PBEsol predicts that Pb₄HgS₃Se₂ in R3m, no. 160 (remark: doubtful) has a mean electron mass of 0.14 electron masses.
mTASK gives Sr₄GeSn in R-3m, no. 166 a mean electron mass of 0.51 electron masses.
r2SCAN gives Mg₃HgO₄ in P-6m2, no. 187 (remark: doubtful: the gap is so narrow that the bands may be inverted) a mean electron mass of 0.13 electron masses.
mBJ gives GeSi6C7 in I-4m2 (remark: doubtful) a mean electron mass of 0.35 electron masses.
TASK gives TiGe2C3 in P63mc a mean electron mass of 0.54 electron masses.
r2SCAN gives InGa2AlSb4 in I-42m a mean electron mass of 0.04 electron masses.
MGGAC predicts that ZnAlAsS in R3m, no. 160 has a mean electron mass of 0.24 electron masses.
PBEsol predicts that Ga₂Ge₂O₇ in C2/m, no. 12 has a mean electron mass of 0.26 electron masses.
PBEsol predicts that CaBiTe₃ in C2/m, no. 12 has a mean electron mass of 1.00 electron masses.
rev-vdW-DF2 gives Mg₃CdSTe₃ in R3m, no. 160 a mean electron mass of 0.13 electron masses.
PBEsol predicts that Sr3CaN2F2 in R-3m has a mean electron mass of 0.35 electron masses.
vdW-DF predicts that CsRb₃Se₂ in P-4m2, no. 115 has a mean electron mass of 0.32 electron masses.
PBEsol predicts that LuScTi₂O₇ in C2, no. 5 (remark: doubtful) has a mean electron mass of 3.56 electron masses.
LDA gives ScGe2NbO6 in Amm2 (remark: doubtful) a mean electron mass of 0.55 electron masses.
r2SCAN gives Mg2Pb2SnS5 in R3m a mean electron mass of 0.33 electron masses.
PBEsol gives HgBeZn₂S₄ in R3m, no. 160 a mean electron mass of 0.16 electron masses.